Computed values

When the fourth transition state in the aqueous cleavage of the Si-N bond of Si(NH2)F2-N(SiH3)2 (a cluster model of silicon nitride) by H2PO4⁻ (3 further explicit waters, etchant at 1 mol/L, associative path; at this point: H transfer) is calculated with B3LYP-D4/C-PCM, the Si–N distance to the leaving group is 1.812 Å and the imag. freq. (abs. value) is 697 cm^-1.
When the second intermediate in the aqueous cleavage of the Si-N bond of SiF3-NHSiF3 (a cluster model of silicon nitride) by H3PO4 (3 further explicit waters, etchant at 1 mol/L, associative path; at this point: adduct) is calculated with B3LYP-D4/C-PCM, the Si–N distance to the leaving group is 1.784 Å.
When the third intermediate in the aqueous cleavage of the Si-N bond of Si(OSiH3)2(NH2)-NHSiH3 (a cluster model of silicon oxynitride) by two HF (3 further explicit waters, etchant at 1 mol/L, its parts already together, associative path; at this point: adduct) is calculated with B3LYP-D4/C-PCM, the Si–N distance to the leaving group is 1.950 Å.
When the fifth transition state in the aqueous cleavage of the Si-N bond of Si(NH2)F2-N(SiH3)2 (a cluster model of silicon nitride) by F⁻ with NH4⁺ (3 further explicit waters, etchant at 1 mol/L, its parts already together, associative path; at this point: Si-N breaks) is calculated with B3LYP-D4/C-PCM, the Si–N distance to the leaving group is 2.693 Å and the imag. freq. (abs. value) is 79 cm^-1.